Q: What does r2SCAN meta-GGA give for Sc6Pd5Si [Cmmm]?
A: The nearest-neighbour Sc–Pd distance is 2.85 angstrom and the nearest-neighbour Sc–Si distance is 2.86 angstrom.

Task: estimate the r2SCAN meta-GGA result for Sc2WNi9 [P4/mmm].
Answer: imaginary part of the dielectric constant due to interband transitions at 0.5 eV 26, imaginary part of the dielectric constant due to interband transitions at 0.75 eV 34, imaginary part of the dielectric constant due to interband transitions at 1 eV 33, imaginary part of the dielectric constant due to interband transitions at 1.25 eV 40, imaginary part of the dielectric constant due to interband transitions at 1.5 eV 53 and imaginary part of the dielectric constant due to interband transitions at 2 eV 38

Q: What does r2SCAN meta-GGA give for Hf3Cu2Al7 [R-3m]?
A: The mean imaginary part of the interband dielectric function from 800 to 2500 nm is 43.

Q: What does r2SCAN meta-GGA give for Bi6SnO12 [R-3]?
A: The ρλ product along the least favorable axis is 83.4 ×10⁻¹⁶ Ω m² and the transport spin polarization is -68 %.

Task: estimate the r2SCAN+U+rVV10 result for CsAg2CrCl8 [P-1].
Answer: nearest-neighbour Cr–Cl distance 2.35 angstrom, nearest-neighbour Ag–Cl distance 2.45 angstrom and nearest-neighbour Cs–Cl distance 3.49 angstrom

Task: estimate the r2SCAN meta-GGA result for Mg5Ga2 [Ibam].
Answer: rigidity modulus 28.0 GPa, Young's modulus of elasticity 70.8 GPa, Poisson ratio 0.26, density ρ 3.07 g/cm³, K 49.7 GPa and Ranganathan–Ostoja-Starzewski anisotropy index 0.24

Task: estimate the HSE06 hybrid DFT result for Cu4CrSe4 [I-42m].
Answer: computed E_gap 0.00 eV

Task: estimate the r2SCAN+rVV10 result for Ca3AuSb2 [Pnma].
Answer: Bader partial charge averaged over Ca sites 1.38 e, Bader partial charge averaged over Au sites -1.29 e and Bader partial charge averaged over Sb sites -1.42 e

Task: estimate the r2SCAN meta-GGA result for CuMg(SeO3)2 [C2/m].
Answer: E_above_hull 38 meV atom⁻¹, cohesive energy E_c 4.02 eV/atom and density ρ 4.18 g/cm³

Task: estimate the r2SCAN meta-GGA result for YRu2Ge2 [I4/mmm].
Answer: density of states at the Fermi level 0.44 per eV per atom

Q: What does HSE06 hybrid DFT give for Rb2NaInCl6 [Fm-3m]?
A: The computed E_gap is 4.64 eV.

Task: estimate the r2SCAN+rVV10 result for Ba3In2Sb4 [Pnnm].
Answer: centroid of the occupied Sb 5s PDOS (E_VBM = 0) -8.71 eV, 5p orbital population per Sb atom (occupied states) 4.3 and centroid of the occupied Sb 5p PDOS (E_VBM = 0) -1.71 eV

Q: What does r2SCAN meta-GGA give for Cr3CP [Cmcm]?
A: The K_0 is 137 GPa.

Q: What does r2SCAN meta-GGA give for ScMo [P4/nmm]?
A: The reflection dip wavelength λ_dip is 440 nm and the dip reflectance is 49 %.

Task: estimate the r2SCAN meta-GGA result for Ag2Ga7 [P-31m].
Answer: Bader partial charge averaged over Ag sites -0.18 e and Bader partial charge averaged over Ga sites 0.05 e

Q: What does r2SCAN+rVV10 give for Ti2Te3 [P-1]?
A: The density of states at the Fermi level is 0.35 per eV per atom.

Task: estimate the HSE06 hybrid DFT result for AgCd2(BO3)2 [P-1].
Answer: computed lowest direct bandgap 2.08 eV

Q: What does r2SCAN meta-GGA give for Pd5Zn [R32]?
A: The 4d orbital population per Pd atom (occupied states) is 9.4, the barycentre of the filled part of the Pd 4d band referenced to the Fermi energy is -2.43 eV, the 3d orbital population per Zn atom (occupied states) is 10 and the barycentre of the filled part of the Zn 3d band referenced to the Fermi energy is -6.85 eV.

Q: What does r2SCAN meta-GGA give for Sr2SnGe [P21/m] (remark: metallic, and in good metals electrons carry most of the heat)?
A: The bulk modulus divided by modulus of rigidity is 1.46, the longitudinal wave speed c_L is 3.95 km s⁻¹, the transverse elastic wave velocity v_t is 2.36 km s⁻¹, the mean sound velocity v_m is 2.61 km s⁻¹, the Debye temperature (Θ_D) is 245 K and the κ_L,min is 0.48 W/m-K.

Task: estimate the r2SCAN meta-GGA result for Y6Rh5Ga [Immm].
Answer: Bader partial charge averaged over Y sites 1.60 e, Bader partial charge averaged over Rh sites -1.70 e and Bader partial charge averaged over Ga sites -1.13 e

Q: What does r2SCAN+rVV10 give for RbKPbS2 [C2/m]?
A: The b-axis hole effective mass is 0.77 m_0, the m_h* along c is 3.5 m_0 and the m_h* normal to the bc plane is 31 m_0.

Task: estimate the r2SCAN meta-GGA result for Pt2Au3 [R-3m].
Answer: unscreened plasma energy of the conduction electrons 6.28 eV, lowest unscreened intraband plasma energy over electric-field directions 5.82 eV, position of the lowest plasmon resonance 23.97 eV, negative of the ratio of the real to the imaginary part of the permittivity at 633 nm 0.75, α_s (opaque sample) 27 % and daylight transmittance of a 10 nm film 27 %

Task: estimate the r2SCAN+U result for Na2Mn(SO4)2 [C2/c].
Answer: electron DOS mass m_de 0.57 m_0, effective density of states at the conduction band edge at 300 K 1.1e+19 per cm³, energy of the next same-spin conduction band above the lowest conduction band 0.36 eV, effective mass of a hole (m*_h) 9.4 m_0, effective hole mass for density of states calculations 12 m_0 and effective density of states at the valence band edge at 300 K 1.1e+21 per cm³

Q: What does r2SCAN shifted to the HSE06 gap give for Cu2ZnSiSe2S2 [C2]?
A: The computed onset energy in excess of the band gap E_g is 0.10 eV, the absorption threshold for vertical transitions at α = 10 μm⁻¹ is 3.12 eV, the direct absorption coefficient at 589 nm is 0.68 per μm and the theoretical maximum power conversion efficiency of a 0.5 μm thick solar cell from direct absorption is 18.1 %.